First-principles data

When an In atom (neighbours O at 2.00, 2.01, 2.03 and 2.09 Å; nearest metal Zn at 3.04 Å; 1.96 Å from the defect) at an O vacancy (charge +2; the missing O was bonded to 2 In and 1 Zn; nearest metals In at 2.0 Å, In at 2.1 Å, Zn at 2.8 Å, Zn at 3.5 Å and Ga at 3.6 Å) in amorphous InGaZnO4 is calculated with LAK ΔSCF on r2SCAN geometries (remark: not checked against measurements; a learned potential made the glass; includes a lasting rearrangement of the glass; without the cell's charged background, about 0.2 eV higher per unit of positive charge), the ΔBE(In 3d) relative to the In mean in the defect-free film is 0.39 eV.